| crystal | symmetry | case | theory | remark | dNN(In–Si) [Å] | In–Si stretching force constant for the nearest Si atom [eV/Å²] | In–Si distance (2nd to 4th nearest Si atoms) [Å] | bond-stretching force constant between indium and each of its 2nd to 4th closest silicon atoms [eV/Å²] |
|---|---|---|---|---|---|---|---|---|
| 4H-silicon carbide | P6_3mc, no. 186 | indium dopant on a carbon site, 4H polytype, hexagonal (h) C site, charge +1, 2 unpaired electrons | HSE | its small supercell probably lowers the symmetry; from a small supercell, whose images affect the defect strongly | 2.27 | 17.5 | 2.32 | 12.9 |